Computed values

## a Ga dangling bond (backed by three N) with added OH near the interface of SiO2 on the polar faces of Al0.25Ga0.75N, 0.5 Å into the Al0.25Ga0.75N from interface 1, the metal face, (0001), of Al0.25Ga0.75N against SiO2
HSE06 hybrid DFT results
remark: one site in one model; shallow levels aren't counted; a lower structure may be missing; the passivant also bonds to other atoms
thermodynamically stable charge state for all Fermi levels in the Al0.25Ga0.75N gap: 0.00 e